DFT results

formula	space group	system	method	DOS within ~0.2 eV of EF [states/eV per atom]	maximum spin magnetic moment on a single atom [μB]
hexagonal CrVS₄	P6̄m2	+1.5% biaxial strain parallel to (0001), zero out-of-plane strain	LDA (VWN)	0.520	0.000